| compound | symmetry | functional | electron band mass [m_e] |
|---|---|---|---|
| orthorhombic HgZnTe2 | Pmn21 | r2SCAN+rVV10 | 0.06 |
| monoclinic Ag2MgCoF6 | P21/c | r2SCAN+U | 0.49 |
| PbLa3VO8 | Cmcm | r2SCAN | 3.70 |
| monoclinic KNaMg2Cl6 | C2/c | r2SCAN+rVV10 | 0.46 |
| tetragonal Rb4SeS | P4/mmm | r2SCAN+rVV10 | 0.35 |
| rhombohedral Li2DyIO6 | R-3 | r2SCAN | 0.98 |
| tetragonal BaMg2Hf2O7 | I4/mmm | r2SCAN | 0.57 |
| tetragonal FeAl3 | P42/mnm | r2SCAN | 1.20 |
| monoclinic Ag2CuFeO4 | P2/m | r2SCAN+U | 1.80 |
| monoclinic SnGe2Se3 | P21/m | r2SCAN+rVV10 | 0.21 |
| monoclinic Tl3Ca2US6 | C2/m | r2SCAN+rVV10 | 5.00 |
| tetragonal MnSn4Te5 | I4 | r2SCAN+rVV10 | 0.28 |
| SrCaSiO4 | P21/m | r2SCAN | 0.52 |
| orthorhombic AgSbS | Pnma | r2SCAN+rVV10 | 0.44 |
| monoclinic KScGeSe3 | P21/m | r2SCAN+rVV10 | 0.43 |
| MnInSn2S5 | P21 | r2SCAN+rVV10 | 2.40 |